r²SCAN ΔSCF on r²SCAN+rVV10 geometries run on pristine GaN (101̄0) facet, C atom (bonded to 3 H and C) of intact adsorbed acetic acid, coverage 1.01 × 10¹⁴ cm⁻² (remark: not checked against measurements; at best metastable, as a reacted form is lower) finished: core-level C 1s binding-energy shift (relative to C bonded to 3 H and C in gaseous AcOH) = -2.66 eV, initial-state part of the C 1s shift (relative to C bonded to 3 H and C in gaseous AcOH) = -0.93 eV, final-state (screening) part of the C 1s shift (relative to C bonded to 3 H and C in gaseous AcOH) = -1.73 eV
r²SCAN+rVV10 run on bare Ru(0001), surface Ru atom (bonded to 9 Ru, and to O of the adsorbate; 0.1 Å above the adsorbate-free surface's top heavy atom) beside intact adsorbed N2O, coverage 0.99 per nm² (remark: at best metastable, as a reacted form is lower) finished: shortest bond length Ru-Ru = 2.63 Å, longest bond length Ru-Ru = 2.74 Å, bond length Ru-O (to the adsorbate) = 2.06 Å